r2SCAN+rVV10 shifted to the HSE06 gap gives TlGdP2S6 in P21 a refractive index at 589 nm for light polarized along b of 2.52, a refractive index at 589 nm for light polarized at 36° to a of 2.57 and a refractive index (589 nm, 37° from c) of 2.62.

DFT-r2SCAN predicts that Cu2Ga2Al in Pmmn has an average volume per atom of 14.7 Å3/atom.

r2SCAN shifted to the HSE06 gap gives Sr2InGaS5 in Cmc2_1, no. 36 a RI (long-wavelength limit) of 2.32, an ion-clamped dielectric constant of 5.39, an index of refraction n for 589 nm light of 2.44, a birefringence in the long-wavelength limit of 0.065, a refractive-index anisotropy at 589 nm of 0.074 and a ν_d of 15.

r2SCAN+rVV10 gives Ba2Eu2Bi2O in I4/mmm, no. 139 a first-neighbor distance r(Eu–O) of 2.52 Å, a first-neighbor distance r(Ba–O) of 2.99 Å and a first-neighbor distance r(Eu–Bi) of 3.44 Å.

DFT-r2SCAN predicts that TiMnPtGa in F-43m, no. 216 has a magnetization M of 0.00 Bohr magnetons per atom.

r2SCAN+rVV10 predicts that BaAg2ZrS4 in I222, no. 23 has an electron density-of-states effective mass of 1.3 mₑ, a CB effective density of states at 300 K of 3.5e+19 per cm³, an energy difference between the first and second conduction bands of 0.26 eV, a valence-band hole effective mass of 0.43 mₑ, a DOS effective mass m*_DOS (holes) of 0.43 mₑ and a N_V (300 K) of 7.2e+18 per cm³.

DFT-r2SCAN gives Ba3WN4 in Pnma, no. 62 a V_zz at the W nucleus of 12.8 ×10²¹ V/m² and a (V_xx − V_yy)/V_zz at the W site of 0.75.

DFT-HSE06 predicts that Ti4SnO10 in P-1, no. 2 has a theoretical smallest direct gap of 3.45 eV, a theoretical energy gap including spin-orbit interaction of 3.45 eV and a theoretical smallest direct gap including spin–orbit coupling (SOC) of 3.45 eV.